r²SCAN run on LaFe3O4 (Pm-3n), on the lattice of LaAg3O4 finished: net spin moment = 1.4 Bohr magnetons per atom
PBEsol+SOC run on U2RhMg8 (P4/mmm) finished: net spin moment = 0.5 Bohr magnetons per atom
HSE run on Fe2Pt3Mn2 (C2/m) (remark: not the ground state) finished: net spin moment = 2.3 Bohr magnetons per atom
DFT-LDA run on TaMo2VSe8 (No. 156), -1.5% [11-20] uniaxial strain finished: net spin moment = 0.1 Bohr magnetons per atom
SCAN run on MnZnS2 (P3m1), spins ferromagnetic finished: net spin moment = 1.2 Bohr magnetons per atom
r²SCAN run on FeNi2Ga (Fm-3m), spins up-up-down-down finished: net spin moment = 0.0 Bohr magnetons per atom; vs lab value: FeNi2Ga (orthorhombic martensite): saturation moment per atom = 0.792 μB (5 K)
MVS run on Ni7Co (No. 225), biaxially strained by -1.5% in the (001) plane, cell otherwise fixed finished: net spin moment = 0.9 Bohr magnetons per atom
GGA-PBEsol run on NiPt7 (No. 225), -1% [111] uniaxial strain finished: net spin moment = 0.2 Bohr magnetons per atom
r²SCAN run on Al5Cr2V2 (No. 71), biaxially strained by +2% in the (001) plane, cell otherwise fixed finished: net spin moment = 0.2 Bohr magnetons per atom
GGA-PBEsol run on LiMnAs (P4/nmm) (remark: not the ground state) finished: net spin moment = 0.9 Bohr magnetons per atom
DFT-LDA run on AlCoIrNb (No. 131) finished: net spin moment = 0.4 Bohr magnetons per atom
r²SCAN run on Al2Ni3Co (No. 47), ferromagnetic alignment finished: net spin moment = 0.4 Bohr magnetons per atom
mBJ run on CrRbTeO6 (No. 149) finished: net spin moment = 0.1 Bohr magnetons per atom
HSE run on MnTiO3-II finished: net spin moment = 0.0 Bohr magnetons per atom
optPBE-vdW run on Ni4Rh (I4/m) finished: net spin moment = 0.7 Bohr magnetons per atom
GGA-PBEsol run on PrSCl (No. 129), strained +2.4% in shear between [110] and [001] finished: net spin moment = 0.7 Bohr magnetons per atom
r2SCAN+rVV10 run on CuO (Cmce), on the lattice of SnO finished: net spin moment = 0.5 Bohr magnetons per atom
PBEsol+SOC run on Ni6FeHf (No. 123) finished: net spin moment = 0.6 Bohr magnetons per atom
GGA-PBEsol run on monoclinic gadolinium(III) oxide finished: net spin moment = 2.8 Bohr magnetons per atom
r²SCAN run on PtCo3Fe (No. 11), biaxially strained by +1.5% in the (001) plane, cell otherwise fixed finished: net spin moment = 1.8 Bohr magnetons per atom
HSE12s run on MnFe4Pt3Pd4 (Pmmm), +1.5% shear strain between [100] and [010] (remark: not the ground state) finished: net spin moment = 1.7 Bohr magnetons per atom
MS1 run on MoNa2F6 (No. 162), +1.5% isotropic strain within the (10-10) plane finished: net spin moment = 0.2 Bohr magnetons per atom
GGA-PBEsol run on Ni5Pd2Fe2 (No. 12), +1.5% isotropic strain within the (010) plane finished: net spin moment = 1.1 Bohr magnetons per atom
LDA (VWN) run on Pt6HfCr (No. 123) finished: net spin moment = 0.4 Bohr magnetons per atom
r²SCAN run on IrCo4Ni2 (R3m) finished: net spin moment = 1.3 Bohr magnetons per atom
BEEF-vdW run on CuCo4Ta (No. 216), +4.5% isotropic strain within the (001) plane finished: net spin moment = 0.6 Bohr magnetons per atom
GGA-PBEsol run on Mn6PtPd (Fm-3m) finished: net spin moment = 0.3 Bohr magnetons per atom
GGA-PBEsol run on CrMoPt2Ni12 (Cmmm) finished: net spin moment = 0.1 Bohr magnetons per atom
MGGAC run on Ni3CoPtFe5 (No. 99), biaxially strained by +1.6% in the (001) plane, cell otherwise fixed finished: net spin moment = 1.9 Bohr magnetons per atom
r²SCAN run on CoPt2Cu2 (P-3m1), +2.4% uniaxial strain along [0001] finished: net spin moment = 0.5 Bohr magnetons per atom
GGA-PBEsol run on TbTe (Fm-3m), +1% biaxial strain in the (110) plane (remark: doubtful: the cells may be in different spin or electronic states, so their differences needn't come from the stated change) finished: net spin moment = 2.8 Bohr magnetons per atom
r²SCAN run on Ru3CoNi2Pt2 (No. 107) finished: net spin moment = 0.4 Bohr magnetons per atom